Computed values

At the r²SCAN level, SrLi2Ni (space group Cmcm) shows an elastic Debye temperature θD of 258.2 K. According to r²SCAN, MnAg7 (space group I4/mmm) has an average DOS within approximately ±0.4 eV of the Fermi level of 0.311 states/eV per atom and a largest single-site spin moment (m_max) of 4.291 μ_B. According to GGA-PBEsol, YPt2Ni (space group P4/mmm) has a longitudinal sound velocity vl (polycrystalline) of 4.489 km/s, a transverse acoustic velocity vT in polycrystalline form of 2.382 km/s and an elastic Debye temperature θD of 315.6 K. At the MACE-MPA-0+D3(BJ) (machine-learned potential) level, SrMnIn3 (space group Pm-3m) (-1% [001] uniaxial strain) shows a mean atomic volume of 25.9 Å^3/atom. At the GGA-PBEsol level, Nb4Cr (space group I4/m) shows an average DOS within approximately ±0.2 eV of the Fermi level of 1.230 states/eV per atom. At the rev-vdW-DF2 level, Pd8Si2Bi (space group C2/m) (remark: doubtful: it includes the strain energy of another functional's geometry) shows an enthalpy of formation of -0.42 eV atom⁻¹. According to DFT-LDA, MoIr2 (space group P6/mmm) has an average DOS within approximately ±0.2 eV of the Fermi level of 0.945 states/eV per atom and an average band velocity magnitude at EF of 5.285 10⁵ m/s. Experimentally, BiFeO3 (perovskite) has a saturation moment per atom of 0.01 μB (in a saturating field, 5 K, weak ferromagnetism of canted antiferromagnet, epitaxial film, SQUID magnetometry). At the r²SCAN+rVV10 level, BiFeO3 (space group P4mm) (-1.5% uniaxial strain along [100]) shows a net magnetic moment μ of 0.00 μB per atom. According to PBEsol+U, NaFeCr2O8 (space group C2/m) has a net magnetic moment μ of 0.42 μB per atom. At the r²SCAN+D3(BJ)-ATM level, C10H6Br2AgI4N2 (space group P-1) (remark: doubtful: the average over energy may be far from the value at the Fermi level itself, and can even change the other way) shows an average DOS within approximately ±0.4 eV of the Fermi level of 0.113 states/eV per atom. According to PET-OMat-S (machine-learned potential), Co4Pd (space group I4/mmm) has a G_Hill of 88.17 GPa, a VRH Young's modulus of 223.6 GPa, an elastic modulus C11 of 302.2 GPa, an elastic modulus C12 of 58.44 GPa, an elastic modulus C13 of 127.9 GPa and an elastic modulus C33 of 215.9 GPa. At the GGA-PBEsol level, MgCdBeZnS4 (space group I-4) shows an electron band mass of 0.23 m0. At the PBEsol+SOC level, HgMn3Se3Te (space group P3m1) (remark: not the ground state) shows a largest single-site spin moment (m_max) of 4.377 μ_B and a largest orbital moment magnitude on any atom of 0.010 μ_B. According to GGA-PBEsol, HfSnGe2O8 (space group C2/m) has a transverse acoustic velocity vT in polycrystalline form of 3.887 km/s and an elastic Debye temperature θD of 582.6 K. At the r²SCAN level, Au3AgIn3Sb2 (space group C222_1) shows a ρ of 9.884 g/cm³, an average nearest-neighbor distance of 2.809 Å, a unit-cell parameter a of 6.667 Å, a lattice parameter b of 19.66 Å and a cell parameter along the c axis of 6.598 Å. According to GGA-PBEsol, K2TlBr3 (space group Immm) has an elastic Debye temperature θD of 139.7 K.